First-principles data

* La₃CaGe₂ (space group Pmc2₁): DFT (r2SCAN) Ca magnetic moment 0.11 μB
* ScZr2NiCu2In3 (space group Amm2): DFT (r2SCAN) Zr magnetic moment 0.09 μB
* CoNa₂Cl₂F₂ (space group C2/m): r2SCAN+U Co magnetic moment 2.56 μB, Cl magnetic moment 0.06 μB, F magnetic moment 0.04 μB
* Sn₄Sc₄La₅ (space group I4/m): DFT (r2SCAN) Sc magnetic moment 0.33 μB, Sn magnetic moment -0.06 μB
* PdSiF₆ (space group R3̄): DFT (r2SCAN) Pd magnetic moment 1.49 μB, F magnetic moment 0.06 μB
* thiospinel CoNi₂S₄: DFT (r2SCAN) Ni magnetic moment -0.69 μB, Co magnetic moment 1.89 μB
* CuPdNi₁₄ (space group Amm2): DFT (r2SCAN) Pd magnetic moment 0.22 μB
* AlCa₃O (space group Pm3̄m): DFT (r2SCAN) Al magnetic moment 0.20 μB
* InCo₃Ti₂ (space group P4/mmm): DFT (r2SCAN) Ti magnetic moment -0.07 μB
* CoFeTa₂ (space group Amm2): DFT (r2SCAN) Fe magnetic moment -0.59 μB, Co magnetic moment 0.67 μB
* Ag5CuF8 (space group I-4): DFT (r2SCAN) Cu magnetic moment 0.74 μB
* MgCrV3S8 (space group R3m): DFT (r2SCAN) Cr magnetic moment 2.76 μB, V magnetic moment 1.34 μB
* UFr₄Se₄ (space group I4̄2m): r2SCAN+rVV10 U magnetic moment 1.83 μB, Se magnetic moment -0.04 μB
* CuV4Te8 (space group F-43m): r2SCAN+rVV10 Cu magnetic moment 0.03 μB, V magnetic moment 1.76 μB
* FeMn₂C (space group P2₁/c): DFT (r2SCAN) Fe magnetic moment 1.99 μB
* AgPuTe2 (space group P-421m): r2SCAN+rVV10 Pu magnetic moment 4.93 μB, Te magnetic moment -0.08 μB
* CrAlIn₂O₆ (space group R3): r2SCAN+U Cr magnetic moment 2.44 μB
* ZnAuCuMn (space group F4̄3m): DFT (r2SCAN) Mn magnetic moment 4.03 μB, Cu magnetic moment 0.04 μB, Au magnetic moment 0.07 μB, Zn magnetic moment -0.04 μB
* Co₃MnHf₂ (space group R3̄m): DFT (r2SCAN) Hf magnetic moment -0.37 μB, Mn magnetic moment 2.79 μB, Co magnetic moment 1.41 μB
* MnNi3Cu (space group C2): DFT (r2SCAN) Mn magnetic moment 3.61 μB
* Pt₂Rh (space group Immm): DFT (r2SCAN) Rh magnetic moment 1.15 μB, Pt magnetic moment 0.47 μB
* Mg₃ScY (space group P1̄): DFT (r2SCAN) Y magnetic moment 0.12 μB, Sc magnetic moment 0.12 μB
* MnWSrP₂ (space group I4̄m2): DFT (r2SCAN) Sr magnetic moment -0.03 μB, W magnetic moment -0.03 μB, Mn magnetic moment 3.12 μB
* Fr₅Sb₂Br₁₂ (space group C2/m): r2SCAN+rVV10 Sb magnetic moment 0.07 μB
* Rh₂CoSc₃ (space group P4/mmm): DFT (r2SCAN) Co magnetic moment 1.24 μB, Rh magnetic moment 0.04 μB
* InMg₂₃Ba₆ (space group Fm3̄m): DFT (r2SCAN) Ba magnetic moment 0.05 μB, In magnetic moment 0.58 μB
* Np₂YTl₃Se₆ (space group C2/m): r2SCAN+rVV10 Np magnetic moment 3.71 μB
* PuK₆Br₈ (space group R3̄): r2SCAN+rVV10 Pu magnetic moment 5.55 μB
* MnCdCaF₆ (space group P4₂nm): r2SCAN+U Mn magnetic moment 4.27 μB
* CrMo₆W₅ (space group Immm): DFT (r2SCAN) Cr magnetic moment 1.08 μB
* V₂TiS₆ (space group C2/m): r2SCAN+rVV10 Ti magnetic moment 0.08 μB, V magnetic moment 1.04 μB
* CrCoMg₃₀O₃₂ (space group P4/mmm): r2SCAN+U Co magnetic moment 1.84 μB, Cr magnetic moment 2.47 μB